DFT results

With DD-RSH-CAM, we obtain for a substitutional Be impurity at the Cd site (Be_Cd) in cubic cadmium telluride a nearest-neighbour distance dNN of Be (neighbour: Te), charge 0 of 2.51 Å and a displacement of Be from the lattice site in charge state 0 of 0.06 Å.